Computed values

TiPt8 (space group I4/mmm), substitutional Au impurity at the Pt site (Au_Pt) (next to 11 Pt and 1 Ti), 6.25% Au
functional: GGA-PBEsol
DOS near EF (about ±0.4 eV): 0.801 states/eV per atom

SrLa5Ag6, thin film exposing the (010) face, about 8 Å thick ({110} on the underlying cubic axes), with Mg for the outermost Ag
functional: vdW-DF-cx
remark: doubtful
DOS near EF (about ±0.2 eV): 1.318 states/eV per atom

Ti3W2Zn, thin film exposing the (110) face, about 9 Å thick
functional: HSE
work function φ: 4.81 eV

Zr3Co8Ni (space group Cm), neutral vacant Co site (Va_Co) (site 2 of 4), 36-atom cell
functional: r²SCAN
DOS near EF (about ±0.4 eV): 0.991 states/eV per atom
spin polarization ratio near the Fermi energy: -47.60 %
total magnetic moment per cell: 28.89 μB
largest on-site spin moment: 1.754 μB

Co2ZrSi2 (space group I4/mmm), Ge substituting for Si, 1 in 10
functional: OFR2
DOS near EF (about ±0.4 eV): 0.565 states/eV per atom

Mg2NiIn8 (space group P4/mmm)
functional: HSE
DOS near EF (about ±0.4 eV): 0.350 states/eV per atom

AcScTeO6 (11-20) (space group P312), 8.0 Å film
functional: GGA-PBEsol
surface formation energy: 1.26 J/m^2

Cs4BeP2 (space group R-3m), neutral vacant Be site (Va_Be), 28-atom cell, from the pure elements
functional: r²SCAN
formation enthalpy: 1.62 eV

perovskite ScVO3
functional: HSE
remark: doubtful: it includes the strain energy of another functional's geometry
formation energy per atom: -3.23 eV per atom

Ba2MgAg7 (space group P-4m2), neutral Mg-on-Ag antisite (Mg_Ag) (site 5 of 5), 30-atom cell, from the pure elements
functional: GGA-PBEsol
formation enthalpy: 0.29 eV

Nb2CoNi3 (space group P63/mmc)
functional: HSE
net spin moment: 0.85 μ_B/atom

YSc4In3N8 (space group C2/m), P substituting for N (next to 2 In, 2 Sc and 2 Y), 1 in 16
functional: r²SCAN
cell length a: 21.64 Å
b: 3.315 Å
lattice constant c: 5.705 Å
⟨d⟩ from the doped site to its 6 NNs: 2.496 Å
change in cell volume per atom: 3.923 %